Calculated properties

compound; system; method; remark; quadrupole coupling C_Q of ¹¹⁵In [MHz]
a-InGaZnO4 cooled at a rate of 270 × 10¹² K/s; "In atom (bonded to 6 O; 3.39 Å from the defect) at interstitial H (charge -1; as H on metal; nearest metals Ga at 1.7 Å, Ga at 1.8 Å, Ga at 2.5 Å, In at 2.8 Å and Ga at 3.2 Å)"; LAK on r2SCAN geometries; "such values missed their lab check, which had only other elements; a learned potential made the glass; usually not the lowest form at this charge; includes a lasting rearrangement of the glass"; -196